Calculated properties

r²SCAN (VASP) run on SiC in P63mc, As on Si's site at the triple Shockley stacking fault (5,3) on (0001), 4H polytype, Zhdanov numbers counted towards the Si face, charge +1, relative to its cubic site in the bulk on the polar fault's lower-energy side (remark: not checked against measurements; uncertain by about 0.01 eV from the potential step across the fault) finished: site energy at 0.9 Å from the fault center toward the anion face (cubic stacking) = 0.153 eV, site energy ΔE in a hexagonal (h) stacking environment, 1.6 Å from the centre of the planar defect towards the cation-terminated face = 0.193 eV, site energy at 3.5 Å from the fault center toward the anion face (cubic stacking) = 0.085 eV, segregation energy in a cubic-stacked layer 4.1 Å from the fault centre towards the cation face = 0.187 eV, site energy ΔE in a hexagonal (h) stacking environment, 14.2 Å from the centre of the planar defect towards the cation-terminated face = 0.251 eV